Simulation summary

HSE06 predicts that monoclinic HfIn₂SiO₇ [Cm] has a shortest interatomic distance of 1.606 angstrom. HSE06 predicts that K2VBr6 [C2/m] has a shortest interatomic distance of 2.432 angstrom. HSE06 gives Al5NAs4 [Cm] a shortest interatomic distance of 1.907 angstrom. r2SCAN gives monoclinic WYO₄ (010) [C2/c] (5.5 Å film) (remark: doubtful: the cell's symmetry or starting geometry may have kept it from a lower structure) a shortest interatomic distance of 1.825 angstrom. r2SCAN gives monoclinic CoZrHfAs [P2₁/m] a shortest interatomic distance of 2.428 angstrom. PBEsol gives monoclinic Cu₂NiRh [C2/m] a shortest interatomic distance of 2.498 angstrom. HSE06 gives Mg2Cd2HgS5 [Cm] a shortest interatomic distance of 2.447 angstrom. r2SCAN gives monoclinic ZnPtSr₂ [P2₁/m] a shortest interatomic distance of 2.569 angstrom. PBEsol predicts that monoclinic Ni₄Pt₂Co₃ [C2/m] has a shortest interatomic distance of 2.435 angstrom. HSE06 gives Ga4Al2AsSb5 [C2] a shortest interatomic distance of 2.489 angstrom. HSE06 predicts that Rb2HOCl [P21/m] has a shortest interatomic distance of 0.964 angstrom. r2SCAN gives monoclinic In₃SbS₆ [P2₁/m] a shortest interatomic distance of 2.478 angstrom. r2SCAN predicts that monoclinic Pd₂Pt₃Fe₄ [C2/m] has a shortest interatomic distance of 2.589 angstrom. r2SCAN predicts that monoclinic GaInS₂ [C2/c] has a shortest interatomic distance of 2.284 angstrom. r2SCAN gives monoclinic Pb₃SSe₂ [C2/c] a shortest interatomic distance of 2.990 angstrom. PBEsol predicts that monoclinic Fe₃Mn₂ [C2/m] has a shortest interatomic distance of 2.384 angstrom. r2SCAN predicts that monoclinic PtRuO₄ [P2₁/c] has a shortest interatomic distance of 1.930 angstrom. HSE06 predicts that monoclinic LaCN₂F [P2₁/m] has a shortest interatomic distance of 1.221 angstrom. r2SCAN predicts that monoclinic In₃Ag₂ [C2/m] has a shortest interatomic distance of 2.921 angstrom. r2SCAN predicts that monoclinic IrScO₄ [P2₁/c] has a shortest interatomic distance of 1.925 angstrom. r2SCAN predicts that MnCo4Ni8 [C2/m] has a shortest interatomic distance of 2.436 angstrom. r2SCAN gives monoclinic Sr₄O₃F₂ [C2/m] a shortest interatomic distance of 2.455 angstrom. HSE06 gives Li2NbO3 [C2/m] a shortest interatomic distance of 1.958 angstrom. HSE06 predicts that monoclinic Rb₂H₂Te [C2/c] has a shortest interatomic distance of 0.750 angstrom.